PBEsol on HSE06 geometries run on ordered Hf0.5Zr0.5O2 (Pc, monoclinic), substitutional tungsten impurity at the hafnium site complexed with a substitutional lanthanum impurity at the hafnium site (W(Hf)–La(Hf)), polar orthorhombic phase, Hf and Zr in alternate (001) planes, charge -1, spin 1, about C1 symmetry, nucleus: Zr with 7 O at 2.01 to 2.34 Å, 3.44 Å from the atom with the most spin (remark: not checked against measurements) finished: ⁹¹Zr nuclear quadrupole coupling constant (NQCC) = 18.8 MHz
LAK ΔSCF on r2SCAN geometries run on a-InGaO (In:Ga = 2:1), In atom (neighbours O at 1.99, 2.03, 2.07 and 2.22 Å; nearest metal Ga at 3.00 Å; 2.51 Å from the defect) at an O vacancy (charge +2; the missing O was bonded to 3 In; nearest metals In at 2.2 Å, In at 2.3 Å, In at 2.5 Å, In at 3.4 Å and In at 3.4 Å) (remark: not checked against measurements; a learned potential made the glass; without the cell's charged background, about 0.2 eV higher per unit of positive charge) finished: In 3d binding energy relative to the average for indium in the defect-free film = 0.71 eV
r2SCAN run on GaN (gallium nitride), nitrogen interstitial complexed with a substitutional germanium impurity at the gallium site (N(i)–Ge(Ga)), total magnetic moment 2 μB for q = +2 and 1 μB for q = +1 (remark: the pair isn't bound at some charges) finished: generalized coordinate change ΔQ, charge states +2/+1 = 1.85 amu^½ Å, largest shift in atomic position between the relaxed +2 and +1 charge states = 0.09 Å
optB88-vdW//rev-vdW-DF2 run on surface reaction SiCl(ads) → Cl(ads) + Si(ads) on Rh(100) (remark: not checked against measurements) finished: energy of reaction with all species adsorbed separately = -0.20 eV
ωB97X-D3(BJ) run on the transition state of the gas-phase abstraction Rh(MeCp)(chd) + F → Rh(cyclo[CH2CHCHCHCHCH])(MeCp) + HF, doublet path; chd: 1,3-cyclohexadiene finished: bond-breaking C···H distance = 1.42 Å, Mayer bond order (MBO) of the C–H bond being broken = 0.44, incipient F–H bond distance = 1.14 Å, Mayer bond order of the developing fluorine–hydrogen bond = 0.48
transition-state theory on HSE06-D3(BJ)//r2SCAN+rVV10 with a ωB97M-V cluster correction run on β-Si3N4(0001) with 6.0 Si-H and 6.0 NH per nm², etch step (*N)2(*NH)SiH + HF(g) + HF(g) → (*N)2(*NH)SiF + HF(g) + H2(g) (HF replacing H, with a second HF as the proton's relay), 1.50 nm² cell (remark: r2SCAN+rVV10 missed its lab check on barriers) finished: log₁₀ of the surface reaction rate constant k (s⁻¹) from the adsorbed state at 25 °C = -16.5, log₁₀ of the surface reaction rate constant k (s⁻¹) from the adsorbed state at 250 °C = -4.3, log₁₀ of the surface reaction rate constant k (s⁻¹) from the adsorbed state at 600 °C = 2.2
HSE06+D3(BJ)//r2SCAN+rVV10 run on clean m-WO3(001) surface with an adsorbed Rh_4 cluster, minimum-energy configuration found, non-reacted with the surface (remark: the same calculation in r2SCAN+rVV10 missed its lab check; the program warned about an electronic state) finished: E_b/n relative to isolated adatoms (positive = attractive) = 0.11 eV, cohesive energy per atom of the adsorbed cluster, including its bonding to the surface, vs. free atoms (positive = bound) = 2.87 eV, energy cost of dividing into two surface-bound clusters with 2 and 2 atoms = 1.30 eV
ωB97M-V//ωB97X-D3(BJ) run on gas-phase dissociative electron attachment e⁻ + SbCl2(OtBu) → SbCl2 + OtBu⁻ (remark: not checked against measurements) finished: reaction threshold energy from thermochemistry at 0 K = 1.32 eV